Simulation summary

crystal  symmetry  method  remark  energy of mixing from ScAuSn and ScAuGe in the F-43m structure [meV/atom]
Sc2Au2SnGe  P-4m2  AM05  doubtful: it includes the strain energy of another functional's geometry  13.35